First-principles data

| compound | symmetry | method | incompressibility [GPa] |
|---|---|---|---|
| Pd3Ni3GeSi2 | P-6 | SevenNet-l3i5 (machine-learned potential) | 178 |